Calculated properties

Task: estimate the r2SCAN+rVV10 result for an unsupported (100) thin film of fluorite-structured CeO2 (Fm-3m) with 6 cation layers (1 HCl adsorbed on each surface per 29 Å² cell) (remark: not checked against measurements).
Answer: surface stress σs parallel to the 5.43 Å side of the cell (+ tensile, − compressive) -1.79 N/m, in-plane surface stress normal to the 5.43 Å lattice vector (positive = tensile) -1.36 N/m and shear surface stress along the 5.43 Å cell edge (absolute value) 0.00 N/m